First-principles data

C6H16O14 (P-1, no. 2), at 2 GPa
functional: M06
calculated band gap: 7.65 eV

Hf4SnS7Se3 (P3m1), +1.6% uniaxial strain along [11-20]
functional: HSE06+D3
calculated band gap: 1.27 eV

Ca2LaPt2PdGa3 (Amm2, no. 38)
functional: HSE06
calculated band gap: 0.00 eV

Cd3SbCl3 (Pm-3m, no. 221), on the lattice of Cd3SbBr3
functional: GGA-PBEsol
calculated band gap: 0.00 eV